DFT results

PBE gives Al6N5P (space group Cm) a shortest distance from P to its first shell of neighbours of 2.194 Å and a longest distance from P to its first shell of neighbours of 2.249 Å.
PBE predicts that zinc metaphosphate (space group C2/c, no. 15) has a shortest distance from P to its first shell of neighbours of 1.493 Å and a longest distance from P to its first shell of neighbours of 1.616 Å.
PBE gives Ga4P3As (space group Cm) a shortest distance from P to its first shell of neighbours of 2.372 Å and a longest distance from P to its first shell of neighbours of 2.405 Å.
PBE predicts that ZnAl2P2I2 (space group C2) has a shortest distance from P to its first shell of neighbours of 2.310 Å and a longest distance from P to its first shell of neighbours of 2.317 Å.